DFT results

r2SCAN meta-GGA run on monoclinic Ba2Bi2O5 (P21/c) finished: crystallographic density Dx = 7.56 g/cc, decomposition energy ΔEd (compound minus competing phases) = -21 meV atom⁻¹, E_coh = 4.63 eV/atom
r2SCAN meta-GGA run on orthorhombic Cu2La2Pb (Cmmm) finished: crystallographic density Dx = 8.17 g/cc, decomposition energy ΔEd (compound minus competing phases) = 62 meV atom⁻¹, E_coh = 4.11 eV/atom, DOS at EF = 0.73 per eV per atom
r2SCAN meta-GGA run on tetragonal FePd6Ta (P4/mmm) finished: crystallographic density Dx = 12.24 g/cc, decomposition energy ΔEd (compound minus competing phases) = 28 meV atom⁻¹, E_coh = 4.97 eV/atom, DOS at EF = 0.34 per eV per atom
r2SCAN+U run on alpha-CoO6V2 finished: crystallographic density Dx = 4.24 g/cc, decomposition energy ΔEd (compound minus competing phases) = -4 meV atom⁻¹